When MgCd2F6 (P-31m) is calculated with rMS-RPBEl, the effective mass of electrons is 0.51 m_e.

We ran DFT-PBEsol on Ta2W2Cu (I4/mmm) and found that its K_0 is 245 GPa.

We ran DFT-r2SCAN on BaAuSi2P3 (P2_1/m) and found that its formation energy from the elements is -0.6 eV atom⁻¹.

We ran DFT-r2SCAN on ordered K0.25Rb0.75SrAs (I4mm) and found that its mean atomic volume is 39 Å3/atom.

When ordered W0.5Mo0.5O3 (R3m) (under uniaxial strain of +1% in the [0001] direction) is calculated with DFT-PBEsol, the computed E_gap is 1.8 eV.

When Y3In3ZrTe8 (R-3m) is calculated with PET-OMAD-S (machine-learned potential) (remark: without LO-TO splitting), the highest-frequency Γ mode without LO–TO splitting is 195 cm^-1.

When pyrite-type SiN2 (under uniaxial strain of +1.5% in the [110] direction) is calculated with GFN1-xTB (tight binding), the strain energy is 3.329 meV atom⁻¹ and the uniaxial stress σ (positive in tension) is 9.147 GPa.

When YZr2Ni2 (I4/mmm) (keeping the YTa2Ni2 lattice) is calculated with PBEsol+DMFT, the largest lasting magnetic moment of any d shell in the paramagnetic regime is 0.067 Bohr magnetons, the largest instantaneous d-electron local moment is 1.042 Bohr magnetons and the ratio of the quasiparticle effective mass to the band mass is 1.081.